With r²SCAN, we obtain for iron at the gallium position neighboring silicon at the gallium position (FeGa–SiGa) in alpha-GaN (q = 0, point group C1) a mean distance from Si to 4 N neighbours (for the defect's Si) of 1.775 Å and a net spin moment of 4 μB.